First-principles data

calcium gallium oxide (Ca3GaO) (Pm-3m, #221), (210) surface, half a plane of Ca2O termination above CaGa by DFT (r2SCAN) → vacuum work function 2.67 eV
La-Ag-Al compound LaAg3Al2 (P6/mmm, #191), (10-10) surface, half a plane of Al termination above 2 Ag by DFT (r2SCAN) → vacuum work function 4.26 eV